Simulation summary

crystal	case	theory	remark	energy with the rutile-structured bulk (P42/mnm) taken as zero [meV per cation]	parent-crystal energy referenced to the bulk P42/mnm rutile phase [meV per cation]
unsupported (110) nanosheet of 4 cation layers taken from the Pbcn polymorph of TiO2 (isostructural with α-PbO2)	indexed on a 4.5 × 5.5 × 4.9 Å cell, bare	r²SCAN+rVV10	not checked against measurements; these methods wrongly put other TiO2 phases below rutile	351.7	-26.6